Computed values

formula, space group, case, theory, remark, result
Mo(110) slab with a p(2×1) array of O adatoms in threefold-coordinated hollows (½ monolayer), -, "N atom (bonded to 2 C and Hf; one of 2 alike) of intact adsorbed Hf(NEtMe)4, 0.55 nm⁻² coverage", PBEsol ΔSCF on r²SCAN+rVV10 geometries, "not checked against measurements; at best metastable, as a reacted form is lower", "core-level N 1s binding-energy shift (relative to N bonded to 2 C and Hf in gaseous Hf(NEtMe)4, after adding the adsorbate-free surface's work function) -0.30 eV"
ordered In₀.₇₅Al₀.₂₅As, No. 215, "Li_Al, alloy with ordered site occupancies", DD-RSH-CAM, a further charge may be stable, highest stable charge state 0.00 e; lowest value of q among the stable charge states -2 e
an Al vacancy near the interface of Al2O3 on Al0.25Ga0.75N(0001), -, "3.4 Å into the Al0.25Ga0.75N from interface 1, the Ga face, (0001), of Al0.25Ga0.75N against Al2O3, at a site bonded to 4 N, Fermi level at the VBM of Al0.25Ga0.75N, against fcc Al", DFT (r2SCAN), one site in one model; a broken-symmetry spin state; not checked against measurements, E_f (q = +1) 9.07 eV
a-MgSiO₃, -, "one N2 molecule, guest in the most stable position of one cell, its centre 2.6 Å from the nearest atom of the empty glass, nearest guest–host pair N–Mg at 2.19 Å", rev-vdW-DF2 on r²SCAN+rVV10 geometries, not checked against measurements; a learned potential made the glass; bonds of the glass change, "binding energy of the dissolved species in the host (free gas as zero, negative if bound) 0.48 eV"
hexagonal 2H-MoSe₂ (P63/mmc) with Se sites 2.08% occupied by O (6.7×10²⁰ dopants/cm³), -, "ordered uncharged dopants in a bulk layered crystal, r2SCAN+rVV10-optimized lattice of the undoped material, spin-orbit effects ignored", r²SCAN on r²SCAN+rVV10 geometries, not checked against measurements, "energy of the conduction valley at 0.25 along K→H above the CBM, undoped host 0.179 eV; change in the conduction valley energy at 0.25 of the K→H path relative to the band edge due to doping -0.047 eV; undoped-host depth of the valence-band extremum at K below the valence-band edge 0.322 eV; change in the K-point valence valley depth below the VBM due to doping 0.062 eV"
gas-phase dissociative electron attachment e⁻ + PtMe2(PMe3) → PtMe(PMe3)⁻ + CH3, -, -, PBE0-D3(BJ)//ωB97X-D3(BJ), not checked against measurements, 0 K thermochemical threshold energy 0.80 eV
tin silicate model compound SiF₃-OSn(OH)₃ undergoing Si–O cleavage by H₃PO₄ in aqueous medium, -, "plus 3 explicit H2O, etchant conc. 1 M, proceeding associatively on a path other than the lowest found", ωB97M-V/C-PCM//B3LYP-D4, "this method missed its lab check; the metal has fewer neighbors than in many solids, so may react far more easily than its film; the metal may hold too few waters; forms with a further bridge, which can be much lower, were left out", "ΔG‡(25 °C, largest rise from reactants or any earlier minimum) 63.5 kJ mol⁻¹"
a-Hf₂Si₂O₅N₂, -, "one Ar atom, guest in the most stable position of one cell, its centre 2.4 Å from the nearest atom of the empty glass, nearest guest–host pair Ar–O at 2.75 Å", PBE0-D3(BJ) on r²SCAN+rVV10 geometries, not checked against measurements; a learned potential made the glass; the energy may include a settling of the glass, "binding energy of the dissolved species in the host (free gas as zero, negative if bound) 0.39 eV"
c-boron nitride, -, "Si_B–Be_B center, charge 0, atom: N with 2 B at 1.53 Å, 1 Si at 1.65 Å and 1 Be at 1.66 Å, 1.7 Å from the defect", r²SCAN ΔSCF, such values missed their lab check, ΔBE(N 1s) vs. defect-free bulk -0.51 eV; initial-state contribution to the N 1s core-level shift relative to the perfect crystal -0.68 eV; screening contribution to the N 1s binding-energy shift with respect to the pristine crystal 0.17 eV
beta-trisilicon tetranitride, -, "Hᵢ–v_N center, N site with Si coordination number 3 and average bond distance 1.74 Å, supercell moment 1 μB for charge -1, 0 μB for charge -2, metastable atomic arrangement for charge -1", DFT (r2SCAN), "one charge is never the lowest (negative U); from an extrapolated curve; such barriers missed their lab check, and real ones can be far lower", "hole capture barrier E_b (classical, CCD, initial charge state q = -2) 1.37 eV"
"aqueous reaction SiF₃-NHSiF₃ + F⁻ (Si–N cleavage, SiN_x cluster model)", -, "explicit solvation by 3 further H2O, 1 mol dm⁻³ etchant, by an associative mechanism", ωB97M-V/SMD//B3LYP-D4, this method missed its lab check; ωB97M-V's Si-N barriers are far below those from measured etch rates, "electronic part (gas phase) of the Gibbs activation barrier at 25 °C 142.8 kJ mol⁻¹; continuum solvation contribution to the Gibbs energy of activation at 25 °C -89.4 kJ mol⁻¹; ZPE correction to the activation free energy at 25 °C -7.4 kJ mol⁻¹; ΔH‡_thermal (25 °C, excl. ZPE) -9.1 kJ mol⁻¹; entropy term (-TΔS) of the free energy barrier at 25 °C 20.1 kJ mol⁻¹"
rock-salt magnesium monoxide, -, "v_Mg–N_O center, charge 0, spin 1/2, about Cs symmetry, nucleus: O with 1 N at 1.42 Å and 3 Mg at 1.99 to 2.29 Å, 1.42 Å from the atom with the most spin", hybrid DFT (HSE06), this charge is never the stable one, p-projected spin magnetization within the atom's PAW sphere 0.155 electrons
excess La atom in non-crystalline SnO₂, -, "in charge state +3, E_F = (E_VBM + E_CBM)/2, averaged over the most favourable site per cell", DD-PBE0 on r²SCAN geometries, not checked against measurements; a learned potential made the glass, solution energy relative to a free La atom -14.60 eV
SiH₂Cl on Co/Si-terminated CoSi(100) with 3.4 preadsorbed CO per nm², -, 1.17 nm² of surface per periodic cell, r²SCAN+rVV10//rev-vdW-DF2, the same calculation in rev-vdW-DF2 missed its lab check on clean surfaces; the slab's lower magnetic state isn't used, "ΔE_form with SiH₄, HCl and H₂ gases as the energy reference -2.65 eV; change in E_ads with respect to the pristine surface (positive = less strongly bound) -0.10 eV"
alpha-germanium, -, "N_Ge–Al_Ge center, spin magnetic moments of 0 and 1 μB in charge states 0 and -1, respectively", hybrid DFT (HSE06), one charge is never the lowest (negative U), trap level E_t − E_v (-1/0) 0.60 eV; trap depth E_c − E_t (-1/0) 0.20 eV
(111) CaF₂, -, "reaction Ca* + 2 F* + 2 HI(g) → Ca vacancy + CaI2(g) + 2 HF(g) at a top Ca atom (originally bonded to 7 F), simulation cell with a 1.52 nm² cross-section parallel to the surface", HSE06-D3(BJ)//r²SCAN+rVV10, r2SCAN+rVV10 missed its lab check on which materials etch, ΔE_overall per atom removed 5.64 eV